Simulation summary

Co5Ni2Ga [Amm2] | WC | density of states within about 0.4 eV of the Fermi level: 1.052 states/eV per atom | spin polarisation near the Fermi level: -57.48 % | largest spin moment on one atom: 1.665 μB
Sr2SnO2S2 [C2/m], (010) surface, 9.5 Å film | r²SCAN+D3(BJ) | surface energy: 1.03 J/m²
In₅Ga₃Se₅S₃ [P3m1] | HSE06+D3(BJ) | calculated widest gap near the Fermi level: 1.366 eV | calculated gap between filled and empty levels: 1.366 eV
Hf3TaS2Se6 [P2/m] | r²SCAN+D3(BJ) | volume: 23.6 Å³ per atom
MnFe₂ (0 0 1) surface [Fmmm], 6.0 Å thick film | MEAM (force field) | surface energy: 2.31 J/m²
Pt₂Al (1 0 0) surface [Pnma], 5.4 Å thick film | PET-OMat-S (machine-learned potential) | surface energy: 1.68 J/m²
Sr3Al2Ge4 [C2/m], (110) surface, 7.9 Å film | HSE12 | calculated smallest direct gap: 0.471 eV
SnGeSe4 [C2/c], sheet, 1 layer | r²SCAN+D3(BJ) | ionization energy: 6.11 eV
Ti5TaRu6 [Immm], (001) surface, 13.0 Å film | DFT-r2SCAN | work function: 4.55 eV
PtCuAl4 [C2/m], (100) surface, 13.4 Å film | r²SCAN+D3(BJ)-ATM | density of states within about 0.2 eV of the Fermi level: 0.369 states/eV per atom
Au₄AgZn₂Al [R3̄m], neutral gold on the silver site, 32 atoms per supercell, pure elements as reference | DFT-PBEsol | formation energy: 0.08 eV
ScTi₂Ru₃ [P4/mmm], nickel on the ruthenium site (next to 6 Ru and 8 Ti), 1-in-12 replacement | DFT-HSE06 | substitution energy: 1.04 eV
Ca₂ZnSi₂O₇ [P4̄2₁m], bismuth on the zinc site, 1-in-4 replacement | OFR2 (remark: doubtful: it includes the strain energy of another functional's geometry) | substitution energy: 3.89 eV
TlPbBr₃ [Cmcm] | HISS+SOC | calculated band gap: 2.95 eV
Ir5Cu2 [Immm] | DFT-PBEsol | formation energy: 0.10 eV per atom
matlockite-type gadolinium oxide chloride (1 0 0) surface, 5.8 Å thick film | PBEsol+SOC | magnetic moment: 2.32 μB per atom